First-principles data

With r2SCAN with spin-orbit coupling, we obtain for silver gold scandium oxide (AgAu6Sc7O14) (R-3) a relative weight of the Rashba component in the r2SCAN conduction-band-edge spin texture of 0.00 % and a valley splitting at the valence band maximum (r2SCAN) of 0.000 meV.